{"formula": "monoclinic Y₂SnTe₄", "sg": "Cm", "xc": "DFT-PBEsol", "ΔE_f [eV atom⁻¹]": -1.05}
{"formula": "monoclinic NbSnPt₂S₈", "sg": "C2/m", "xc": "rVV10", "ΔE_f [eV atom⁻¹]": -0.62}